First-principles data

Calculations on an osmium-on-aluminum substitution (OsAl) in wurtzite AlN [#186] (charge +2, spin 1/2, about Cs symmetry, nucleus: Al with 4 N at 1.86 to 1.95 Å, 3.24 Å from the atom with the most spin, mean of 2 alike) with HSE06 hybrid DFT yield a quadrupole coupling eQVzz/h of ²⁷Al of 7.04 MHz, a field-gradient asymmetry η of 0.34, a net spin on the atom (in its Voronoi cell) of 0.004 electrons, a net s spin on the atom (in its PAW sphere) of 0.001 electrons, a net p spin on the atom (in its PAW sphere) of 0.003 electrons and a net d spin on the atom (in its PAW sphere) of 0.001 electrons.

Calculations on the fluorine–magnesium complex (FO–MgAl) in θ-Al2O3 [#12] (charge +1, spin 1/2, on the O site with 3 Al at a mean 1.83 Å and the Al site with 6 O at a mean 1.93 Å, about C1 symmetry, nucleus: Al with 4 O at 1.73 to 1.83 Å, 1.83 Å from the atom with the most spin) with r2SCAN on HSE06 geometries (remark: HSE06, which gave the structure, may spread the hole too far) yield a quadrupole coupling eQVzz/h of ²⁷Al of 8.90 MHz and a net spin on the atom (in its Voronoi cell) of -0.004 electrons.